First-principles data

Calculations on MnFeZr2O5N [P31m] with r²SCAN+U yield an atomic volume of 11.9 Å3/atom. With r2SCAN meta-GGA, we obtain for TaFeSi [Ama2] a ρ of 11.25 g/cc, an energy above the lowest-energy combination of other phases of 16 meV per atom, a cohesive energy (E_coh) of 6.27 eV atom⁻¹ and a N(E_F) of 0.40 per eV per atom. Calculations on a (103) slab of V6InGa [P4/mmm] with r2SCAN meta-GGA yield an E_surf of 2.31 J/m2. With r²SCAN+rVV10, we obtain for a (20-21) slab of ScZrS2 [P63/mmc] an E_surf of 1.47 J/m2. With r²SCAN+rVV10, we obtain for ZnGaPO [P63mc] an atomic volume of 16.1 Å3/atom. With r2SCAN meta-GGA, we obtain for Pd3B2 [Pmn21] (spin polarisation off) a computed energy gap of 0.00 eV. With r²SCAN+rVV10, we obtain for Sc3MgPtP5 [R3m] a ρ of 4.63 g/cc, an energy above the lowest-energy combination of other phases of 172 meV per atom, a cohesive energy (E_coh) of 5.01 eV atom⁻¹ and a N(E_F) of 0.23 per eV per atom. With r²SCAN+rVV10, we obtain for Bi2PdHfO6 [P21/c] an atomic volume of 14.3 Å3/atom. With PBEsol+DMFT at 600 K with a fixed double counting, paramagnetic, we obtain for Ti15CrGa8 [P-6m2] (double counting: fixed, bands: pbesol, kelvin: 600) an E_g (DMFT, paramagnetic) of 0.0 eV, a mass enhancement m*/m from DFT+DMFT of 1.37, a γ per formula unit (DMFT) of 106.7 mJ/(mol K²), a long-lived local magnetic moment (DMFT) of 1.47 μ_B and a DMFT instantaneous local magnetic moment of 2.67 μ_B. With r2SCAN meta-GGA, we obtain for Ca2TiVN4 [P4mm] an atomic volume of 13.2 Å3/atom. Calculations on FeMoF6 [R-3] with r²SCAN+U yield a bulk modulus of 28 GPa. Calculations on Ag5Fe3F14 [R-3m] (transition: Néel) with HSE06 fit to orders yield a Curie-Weiss temperature from HSE06 energy mapping of -286 K. Experimentally, Ag5Fe3F14 (phase not stated) has a Curie-Weiss temperature of -172 K (powder). Calculations on SrLaFe4Si4 [P4/mmm] (double counting: fixed, bands: pbesol, kelvin: 600) with PBEsol+DMFT at 600 K with a fixed double counting, paramagnetic yield an E_g (DMFT, paramagnetic) of 0.0 eV, a mass enhancement m*/m from DFT+DMFT of 1.90, a γ per formula unit (DMFT) of 59.8 mJ/(mol K²), a largest long-lived local moment along one axis in paramagnetic DMFT of 0.81 μ_B and a maximum instantaneous local moment along a single axis (DMFT) of 1.93 μ_B. With r2SCAN meta-GGA, we obtain for TbTiTaN4 [Pbca] (remark: 4f levels left out) a computed direct band gap of 0.44 eV. With r2SCAN meta-GGA, we obtain for Zr5FeAu2 [Pnma] a net magnetic moment μ of 0.00 μ_B/atom. Calculations on Ga2NbO5 [Cc] with r2SCAN meta-GGA yield a computed direct band gap of 2.45 eV.